{"compound": "rhombohedral BaO11Ta2V2", "space_group": "R-3m", "system": "barium vacancy, under the most favorable growth conditions for the defect", "method": "r2SCAN with HSE06 band edges", "remark": "By its imaginary polar vibration the perfect crystal would distort at 0 K, and these numbers are for the undistorted form", "formation energy at the VBM for charge state +1 [eV]": 2.35, "formation energy at the VBM for charge state -2 [eV]": 5.68}
{"compound": "tetragonal Ba2Ge2O7Zn", "space_group": "P-421m", "system": "nitrogen replacing oxygen, 2c site at fractional coordinates (0, 0.5, 0.84), growth optimized for forming this defect", "method": "r2SCAN with HSE06 band edges", "formation energy at the VBM for charge state +3 [eV]": 0.34, "formation energy at the VBM for charge state +2 [eV]": 0.51, "formation energy at the VBM for charge state 0 [eV]": 2.81, "formation energy at the VBM for charge state -1 [eV]": 5.01}
{"compound": "monoclinic Ag2HgSSnTe3", "space_group": "Cm", "system": "fluorine replacing sulfur, under the most favorable growth conditions for the defect", "method": "r2SCAN+rVV10 with HSE06 band edges", "remark": "further charges may be stable", "formation energy at the VBM for charge state +1 [eV]": 0.96, "formation energy at the VBM for charge state -1 [eV]": 2.04}
{"compound": "Ga3AlN4", "space_group": "P-43m", "system": "Si on Ga's site, in the growth that favours it most", "method": "r2SCAN with HSE06 band edges", "formation energy at the VBM for charge state +1 [eV]": -2.38, "formation energy at the VBM for charge state 0 [eV]": 1.21}